Ba2Mn2O8Sr [R-3m], +1.5% biaxial strain in (0001), no Poisson relaxation; r2SCAN+rVV10; largest spin moment on one atom 1.541 μB; energy relative to the unstrained cell 3.692 meV/atom; mean in-plane stress, positive in tension 2.560 GPa
CaMnO6SeSr [I-4]; vdW-DF2 (remark: not the ground state); largest spin moment on one atom 2.697 μB